According to r2SCAN, Zr3NiAu2Al3 (space group P-62m) has a λ_dip (reflectance) of 400 nm and a reflectance at the dip of 46 %.